Simulation summary

Q: What does HSE give for a pair made of a vacant Zn site and a Mg-on-Zn substitution in OZn (charge -1, spin 1/2, about Cs symmetry, nucleus: Zn with 4 O at 1.93 to 2.00 Å, 2.0 Å from the atom with the most spin, mean of 2 alike)?
A: The zinc-67 nuclear quadrupole coupling constant (NQCC) is 17.8 MHz, the EFG asymmetry parameter η is 0.46, the Voronoi atomic spin population ρ is 0.004 electrons, the site-projected net spin of s character (PAW sphere) is -0.005 electrons, the p-projected spin magnetization within the atom's PAW sphere is -0.006 electrons and the d-projected spin magnetization within the atom's PAW sphere is 0.015 electrons.